free-standing (100) slab of polar orthorhombic (Pca21) Hf$_{0.5}$Zr$_{0.5}$O$_2$ with 6 cation layers, polar axis c, Hf and Zr in alternate planes, 1×2 cell, bare, doped with 1 La for Hf and 1 interstitial H per 51 Å² cell, dopants in the second cation layer at the face with the lower vacuum level before doping by one-shot HSE06 on r2SCAN+rVV10 orbitals and geometries (remark: the same calculation in r2SCAN+rVV10 missed its lab check; includes a move of the H to the surface) -> relative energy of La at this site vs. the film center (negative if more stable here) -1.050 eV per La
free-standing (101) slab of tetragonal (P42/nmc) HfO$_2$ with 6 cation layers, indexed on a 3.6 × 3.6 × 5.2 Å cell, 1×2 cell, bare, doped with 2 La for Hf and 1 O vacancy per 89 Å² cell, dopants in the outermost cation layer by one-shot HSE06 on r2SCAN+rVV10 orbitals and geometries (remark: the same calculation in r2SCAN+rVV10 missed its lab check; the doped film is only metastable; the doped film is only metastable with the dopants in the middle) -> relative energy of La at this site vs. the film center (negative if more stable here) -1.787 eV per La
m-ZrO$_2$ ($\bar{1}$11) slab in vacuum (P21/c, 6 cation layers), bare, doped with 1 La for Zr and 1 interstitial H per 44 Å² cell, dopants in the outermost cation layer by PBEsol on r2SCAN+rVV10 geometries (remark: the same calculation in r2SCAN+rVV10 missed its lab check) -> relative energy of La at this site vs. the film center (negative if more stable here) -2.339 eV per La